Computed values

r2SCAN+rVV10 predicts that Pb2InBr5 (space group P21/c) has an energy above hull of 0.0 meV/atom, a cohesive energy of 3.02 eV/atom, a density of 6.22 g/cm³ and a formation energy with spin-orbit coupling of -0.909 eV/atom.

r2SCAN + spin-orbit coupling predicts that C14H14Cl2Sn (space group C2/c) has a valence spin splitting of 0.00 meV, a valence spin splitting coefficient α of 0.00 eV Å, a conduction spin splitting of 0.00 meV and a conduction spin splitting coefficient α of 0.00 eV Å.

r2SCAN predicts that Rb2AuF5 (rubidium gold fluoride) (space group P4/mmm) has a mean electron mass of 2.50 electron masses.

r2SCAN gives ZnIn2Ga3 intermetallic (space group Cm) an interband ε2 (0.5 eV) of 136, an interband ε2 (0.75 eV) of 95, an interband ε2 (1 eV) of 87, an interband ε2 (1.25 eV) of 74, an interband ε2 (1.5 eV) of 50 and an interband ε2 (2 eV) of 28.

r2SCAN gives Ca3Pt3Ge (calcium platinum germanide) (space group C2/m) an elastic constant (C46) of 5.6 GPa.

r2SCAN gives Mg2PdPt5 (space group Pbam) a mean Bader basin volume (Mg) of 5.0 Å³, a mean Bader basin volume (Pd) of 16.6 Å³ and a mean Bader basin volume (Pt) of 19.0 Å³.

r2SCAN+rVV10 gives CsPd2Cl8 (cesium palladium chloride) (space group P2/m) a states at the Fermi level of 0.10 per eV per atom.

r2SCAN+rVV10 gives SrMnP (strontium manganese phosphide) (space group P4/nmm) a volume of 24 Å³ per atom.

r2SCAN gives BaInGe (barium indium germanide) (space group P6_3/mmc) a states at the Fermi level of 0.45 per eV per atom.

r2SCAN gives TiPd5Al4 intermetallic (space group P4/mmm) a plasma frequency of 5.76 eV, a rms Fermi velocity of 6.48 ×10⁵ m/s, a resistivity times mean free path of 10.3 ×10⁻¹⁶ Ω m², a lowest plasma frequency of 4.41 eV, a highest plasma frequency of 6.32 eV and a resistivity times mean free path along best axis of 8.46 ×10⁻¹⁶ Ω m².

r2SCAN gives Sr2Rh5B4 (space group Fmmm) an electrons per atom (filled shells, Rh 4d) of 8.3, a band centre from the Fermi level (filled shells, Rh 4d) of -3.03 eV, an electrons per atom (filled shells, B 2p) of 2.4 and a band centre from the Fermi level (filled shells, B 2p) of -3.68 eV.

r2SCAN gives Mg5Ag4Al4 intermetallic (space group I4/m) a wavelength (dip in reflectance) of 610 nm and a reflectance (dip in reflectance) of 75 %.

r2SCAN gives Nb4NiInC2 (niobium nickel indium carbide) (space group P-6m2) a unscreened plasma energy of free electrons of 3.25 eV, a least unscreened plasma energy over polarisations of 2.34 eV, a lowest plasmon of 17.69 eV, a sunlight absorbed by an opaque piece of 44 %, a daylight through a 10 nm film of 21 % and a width of hyperbolic range of 0.00 eV.

r2SCAN+rVV10 predicts that ZnAlSb2 (space group I-42d) has a field gradient Vzz (Zn) of 0.70 ×10²¹ V/m², a field gradient's asymmetry (Zn) of 0.00, a quadrupole coupling size (Zn) of 2.07 MHz, a highest NQR line (Zn) of 0.620 MHz, a field gradient Vzz (Al) of 0.19 ×10²¹ V/m² and a field gradient's asymmetry (Al) of 0.00.

r2SCAN gives La2Pt3Zn5 intermetallic (space group Ibam) a permittivity at 633 nm (ε1) of -7.6 and a permittivity at 633 nm (ε2) of 16.

r2SCAN gives LaSc2S3 (lanthanum scandium sulfide) (space group P-3m1) a bulk modulus of 96 GPa.